Calculated properties

* 6-coordinate surface site on α-AlF₃(011̄2), reaction Al* + 3 F* + 3 CH4(g) → Al vacancy + Al(CH3)3(g) + 3 HF(g) at a top Al atom (originally bonded to 6 F), 1.92 nm^2 surface supercell: r2SCAN+rVV10 (remark: this method missed its lab check on which materials etch) overall reaction energy per atom removed 11.73 eV
* amorphous Ga-Zn oxide (Ga:Zn = 2:1), Ga atom (bonded to 4 O at 1.84 to 1.89 Å) (the lower in coupling of 2 such), defect-free, quenched sample 5: HSE06 on r2SCAN geometries (remark: such values missed their lab check; a learned potential made the glass) quadrupole coupling C_Q of ⁷¹Ga -17.0 MHz
* GaN (gallium(III) nitride), (Ca(Ga)–F(N)) defect complex, charge 0, spin 1/2, about C1 symmetry, nucleus: N with 4 Ga at 1.93 to 1.96 Å, 1.96 Å from the atom with the most spin, the lower in isotropic coupling's size of 2 such: HSE06 (remark: this charge is never the stable one) isotropic ¹⁴N hyperfine coupling a 36.8 MHz, axial ¹⁴N hyperfine coupling b (A∥ = a + 2b) 3.81 MHz, quadrupole coupling eQVzz/h of ¹⁴N 0.18 MHz, field-gradient asymmetry η 0.81, net spin on the atom (in its Voronoi cell) 0.086 electrons, net s spin on the atom (in its PAW sphere) 0.012 electrons
* Ge at the (10-12)[1-210] symmetric tilt grain boundary in hcp Ru, one solute atom per 0.69 nm²: RPBE (remark: the same calculation in r2SCAN missed its lab check) segregation energy from a substitutional site in bulk Ru (negative if bound) (most stable site) -0.75 eV